First-principles data

GFN1-xTB (tight binding) run on Ga2Al2P3Sb (Cmm2) finished: K_0 = 70 GPa
PET-MAD-S 1.6 (machine-learned potential) run on In4Al2N5Sb (P3m1) finished: K_0 = 117 GPa
CAM-B3LYP run on monoclinic Al2 Li2 Se1 Te3 (C2) finished: K_0 = 33 GPa
EAM (force field) run on tetragonal Pd1 Ta2 (I4/mcm) finished: K_0 = 224 GPa